According to DFT-r2SCAN, the antiperovskite PtMn₃N(1 1 0) surface (No. 221) (a half layer of Mn termination above MnPtN) has a local magnetic moment of the topmost Mn atoms of 3.83 Bohr magnetons. According to DFT-r2SCAN, the Fe₄TaHf(1 0 0) surface (No. 216) (a half layer of Hf termination above 2 Fe) has a local magnetic moment of the topmost Hf atoms of 0.43 Bohr magnetons, a local magnetic moment of the topmost Fe atoms of 2.83 Bohr magnetons and a local magnetic moment of the topmost Ta atoms of 0.66 Bohr magnetons.